Calculated properties

Task: estimate the r2SCAN+rVV10 with HSE06 band edges result for a missing rubidium atom (v_Rb) in Rb2AgAs3Se6 (space group P2_1/c, #14) (lattice site 4e (0.08, 0.11, 0.23), growth environment where the defect forms most readily).
Answer: formation energy in the 0 charge state with the Fermi level at the valence band maximum 1.28 eV and formation energy in the -1 charge state with the Fermi level at the valence band maximum 1.45 eV

Task: estimate the r2SCAN with HSE06 band edges result for a missing arsenic atom (v_As) in LiAsSe2 (space group Cc, #9) (in the growth environment that most promotes this defect).
Answer: formation energy in the -3 charge state with the Fermi level at the valence band maximum 4.10 eV

Task: estimate the r2SCAN with HSE06 band edges result for a missing fluorine atom (v_F) in Na3Sn2ClF6 (space group R-3c, #167) (in the growth environment that most promotes this defect).
Answer: formation energy in the +1 charge state with the Fermi level at the valence band maximum -1.37 eV, formation energy in the 0 charge state with the Fermi level at the valence band maximum 1.10 eV and formation energy in the -1 charge state with the Fermi level at the valence band maximum 5.15 eV

Q: What does r2SCAN+rVV10 with HSE06 band edges give for Ag vacancy in Ag2GaAlSe4 (space group I-4) (site 2c at 0 0.5 0.25, in the growth that favours it most)?
A: The formation energy in the 0 charge state with the Fermi level at the valence band maximum is 0.81 eV and the formation energy in the -1 charge state with the Fermi level at the valence band maximum is 0.89 eV.

Task: estimate the r2SCAN+rVV10 with HSE06 band edges result for a nitrogen atom occupying a tellurium lattice site (N_Te) in Cd2TeSe (space group P-4m2, #115) (in the growth environment that most promotes this defect).
Answer: formation energy in the +1 charge state with the Fermi level at the valence band maximum 3.98 eV, formation energy in the 0 charge state with the Fermi level at the valence band maximum 3.47 eV and formation energy in the -1 charge state with the Fermi level at the valence band maximum 3.53 eV

Task: estimate the r2SCAN with HSE06 band edges result for a missing magnesium atom (v_Mg) in Mg6TiO8 (space group Fm-3m, #225) (in the growth environment that most promotes this defect).
Answer: formation energy in the +2 charge state with the Fermi level at the valence band maximum 3.04 eV, formation energy in the -1 charge state with the Fermi level at the valence band maximum 4.84 eV and formation energy in the -2 charge state with the Fermi level at the valence band maximum 6.69 eV

Q: What does r2SCAN with HSE06 band edges give for Sc on Cu's site in Cu2ScGaO4 (space group P-3m1) (in the growth that favours it most) (remark: further charges may be stable)?
A: The formation energy in the +2 charge state with the Fermi level at the valence band maximum is 1.87 eV and the formation energy in the +1 charge state with the Fermi level at the valence band maximum is 3.74 eV.

Task: estimate the r2SCAN with HSE06 band edges result for a missing tellurium atom (v_Te) in SrSnTeO6 (space group P312, #149) (in the growth environment that most promotes this defect).
Answer: formation energy in the -3 charge state with the Fermi level at the valence band maximum 19.64 eV, formation energy in the -4 charge state with the Fermi level at the valence band maximum 24.34 eV, formation energy in the -5 charge state with the Fermi level at the valence band maximum 29.27 eV and formation energy in the -6 charge state with the Fermi level at the valence band maximum 34.41 eV